germanium(II) iodide (GeI2) (No. 166) was studied in rVV10, where its elastic stiffness c44 equals 5.75 GPa and its Voigt-Reuss-Hill Poisson ratio ν_VRH equals 0.300.
SrHfNi2Bi2 (R3m) was studied in SevenNet-l3i5 (machine-learned potential), where its elastic stiffness c44 equals 30.08 GPa.
Within SevenNet-l3i5 (machine-learned potential), ZrSiC2 (No. 186) is found to have an elastic stiffness c44 of 21.91 GPa, a Voigt-Reuss-Hill Poisson ratio ν_VRH of 0.359, a longitudinal acoustic velocity (polycrystalline average) of 6.876 km s⁻¹, a shear sound speed (polycrystalline) of 3.225 km s⁻¹ and a Debye temperature from elastic constants of 450.1 K.
Within PET-OMat-S (machine-learned potential), SrAgCoAs2 (No. 129) is found to have an elastic stiffness c44 of 43.50 GPa.